DFT results

Sn₃Se₂S₄ in C2/m
functional: r2SCAN+rVV10
mean atomic volume: 24.2 Å3/atom

ScCdAgI₆ in P1
functional: r2SCAN+rVV10, averaged at 300 K
average effective mass of holes: 1.28 m_0

AlB4O6N in P63mc
functional: r²SCAN
theoretical E_g: 8.39 eV

PdTe₂ in P3̄m1
functional: PBEsol
minimum plasma frequency over all directions: 5.29 eV
highest Drude plasma frequency along any direction: 5.85 eV
√⟨v_F²⟩: 7.78 10⁵ m/s
bulk resistivity times mean free path, ρ_0λ: 13.1 10⁻¹⁶ Ω m²
resistivity times electron mean free path along the axis where the product is smallest: 12.5 10⁻¹⁶ Ω m²
ρλ along the worst axis: 14.4 10⁻¹⁶ Ω m²

MgTi2O2(AsO4)2 in P21/c
functional: HSE06
theoretical min. direct gap: 5.19 eV

WScC₂ in P6₃/mmc
functional: PBEsol
ΔH_f: -0.46 eV per atom

ZrSBr in Pmmn, wavelength: 633, thickness: 10
functional: r2SCAN+rVV10, from the optical spectrum
Drude plasma frequency: 3.92 eV

Au₃BaRb₂Sb₃ in P6₃/mcm
functional: r2SCAN+rVV10
highest Drude plasma frequency along any direction: 4.30 eV
difference between the maximum and minimum plasma frequencies: 3.84 eV

PtMg₂Si in P6₃/mmc, element: Pt
functional: r2SCAN, with a core hole
mean Pt 4f7/2 BE (with core hole): 73.13 eV
range of Pt 4f7/2 core-level binding energies across sites: 0.00 eV

Ir₃HfB in Pm3̄m
functional: r²SCAN
ΔH_f: -0.63 eV per atom

ZrSi2-type HfSi₂
functional: r2SCAN with the coupling to phonons
r2SCAN Sommerfeld coefficient: 1.90 mJ/(mol K²)

CaBaTe₂S₆ in R3, wavelength: 2090
functional: crystal optics for second-harmonic generation (r2SCAN+rVV10's bands, shifted to HSE06's gap)
walk-off angle along the optimal phase-matching direction at 2090 nm: 3.3 degrees
birefringence (λ = 2090 nm): 0.141
minimum phase-matchable second-harmonic wavelength λ_SH: 778 nm

Sr₂Li₃Cl₇ in C2/m
functional: PBEsol
density ρ: 2.92 g/cm3

AlGaP₂S₈ in P222
functional: r2SCAN+D4
magnetic moment per atom: 0.00 μB/atom

PtTi₃N in I4/mcm
functional: PBE
minimum plasma frequency over all directions: 1.78 eV
highest Drude plasma frequency along any direction: 3.29 eV
√⟨v_F²⟩: 2.41 10⁵ m/s
bulk resistivity times mean free path, ρ_0λ: 23.7 10⁻¹⁶ Ω m²
resistivity times electron mean free path along the axis where the product is smallest: 15.1 10⁻¹⁶ Ω m²
ρλ along the worst axis: 33.1 10⁻¹⁶ Ω m²

CoMnLuB₂ in I4̄m2
functional: PBE
density ρ: 9.20 g/cm3
signed distance to the hull of all other phases (positive above): 36 meV atom⁻¹
crystal binding energy relative to isolated atoms: 5.60 eV per atom
density of states at the Fermi level: 0.47 per eV per atom

Mg₅CaSb₄ in P3̄m1
functional: r2SCAN+rVV10
ε(0): 19.9

CaB2O2S2 in R-3
functional: r²SCAN
mean atomic volume: 17.4 Å3/atom

Al₂Tc₂Ge in P3m1
functional: r²SCAN
mean atomic volume: 16.1 Å3/atom

MgHf in P4/nmm
functional: PBEsol
ρ(300 K): 18.4 μΩ·cm

KNO₃ phase II
functional: HSE06
theoretical E_g: 5.00 eV

Zr₃ScS₆ in C2/m
functional: r²SCAN
density ρ: 4.09 g/cm3
signed distance to the hull of all other phases (positive above): 9 meV atom⁻¹
crystal binding energy relative to isolated atoms: 5.82 eV per atom
density of states at the Fermi level: 0.48 per eV per atom

SiS4 in I41/amd
functional: time-dependent LDA
main EELS peak energy (TDDFT): 19.7 eV

KC₄N₃ in R3̄c
functional: r2SCAN, of the electrons alone, at long wavelengths
optical refractive index: 1.580
refractive index anisotropy (Δn): 0.262